Compound	Space group	Case	Method	Result
In2GaAs3	C2/m	at 2 GPa	GGA-PBEsol	longest distance from In to its first shell of neighbours 3.225 Å; change in volume -3.146 %
B-Ta2O5	-	-3% [100] uniaxial strain	HSE	longest distance from Ta to its first shell of neighbours 2.185 Å; mean transverse strain 0.835 %